DFT results

| compound | space group | functional | remark | result |
|---|---|---|---|---|
| Pt2Si | I4/mmm | r²SCAN | not checked against measurements | squared Drude plasma frequency (ħω_p)² along a 38.3 eV²; cc component of the squared intraband plasma frequency, (ħω_p,cc)² 88.3 eV² |
| La-Cu compound LaCu2 | P6/mmm | PBEsol | not checked against measurements | squared Drude plasma frequency (ħω_p)² along a 31.8 eV²; cc component of the squared intraband plasma frequency, (ħω_p,cc)² 18.6 eV² |
| auricupride (Cu3Au) | - | r²SCAN | not checked against measurements | square of the Drude plasma energy, (ħω_p)² 57.5 eV² |
| LuNi4B | P6/mmm | RPBE | not checked against measurements | squared Drude plasma frequency (ħω_p)² along a 7.84 eV²; cc component of the squared intraband plasma frequency, (ħω_p,cc)² 22.1 eV² |